Computed values

RPBE predicts that the HfTaC₂(10-14) surface (R-3m) (remark: on (10−14), O next to Hf, H to C and Hf) has an activation barrier Ea for H₂O(ads) dissociation calculated with the RPBE functional of 0.40 eV and an ETS for H₂O dissociation in RPBE of -0.02 eV.
RPBE gives the LiNiRuSi(110) surface (F-43m) (remark: on (110), O next to Li, H to Ru) an activation barrier Ea for H₂O(ads) dissociation calculated with the RPBE functional of 0.40 eV and an ETS for H₂O dissociation in RPBE of -0.057 eV.
RPBE predicts that the MAX-phase Zr₂InN(10-10) surface (remark: on (10−10), next to Zr) has an activation barrier Ea for H₂O(ads) dissociation calculated with the RPBE functional of 0.49 eV, an ETS for H₂O dissociation in RPBE of -0.061 eV and an E_ads(dissociated H₂O, adjacent fragments, RPBE) of -1.58 eV.
RPBE gives the Ta₇Mo(041) surface (Cmmm) (remark: on (041), next to Ta) an activation barrier Ea for H₂O(ads) dissociation calculated with the RPBE functional of 0.27 eV, an ETS for H₂O dissociation in RPBE of -0.088 eV and an E_ads(dissociated H₂O, adjacent fragments, RPBE) of -2.44 eV.
RPBE gives the rock-salt HfN(100) surface (Fm-3m) (remark: on (100), O next to Hf, H to Hf and N) an activation barrier Ea for H₂O(ads) dissociation calculated with the RPBE functional of 0.41 eV and an ETS for H₂O dissociation in RPBE of -0.034 eV.
RPBE gives the BaCu₄Ge₂(0001) surface (R-3m) (remark: on (0001), O next to Ba, H to Ba and Ge) an activation barrier Ea for H₂O(ads) dissociation calculated with the RPBE functional of 0.28 eV, an ETS for H₂O dissociation in RPBE of -0.30 eV and an E_ads(dissociated H₂O, adjacent fragments, RPBE) of -1.39 eV.